Calculated properties

| compound | system | method | remark | Fermi contact hyperfine coupling a_iso of ¹⁷O [MHz] | anisotropic part b of the ¹⁷O hyperfine interaction (A∥ = a_iso + 2b) [MHz] |
|---|---|---|---|---|---|
| α-quartz silicon dioxide | B at the Si position neighboring a K interstitial (B_Si–K_i), charge +1, spin 1/2, about C1 symmetry, nucleus: O with 2 Si at 1.60 to 1.62 Å, 2.48 Å from the atom with the most spin | r2SCAN on HSE06 geometries | in a test radical the isotropic part was over 25% off the all-electron value | -17.0 | -14.2 |
| cubic yttrium(III) oxide | F at the O position neighboring N at the O position (F_O–N_O), charge +1, spin 1/2, about C1 symmetry, nucleus: O with 4 Y at 2.21 to 2.34 Å, 4.64 Å from the atom with the most spin | r2SCAN on HSE06 geometries | in a test radical the isotropic part was over 25% off the all-electron value | -6.69 | -3.13 |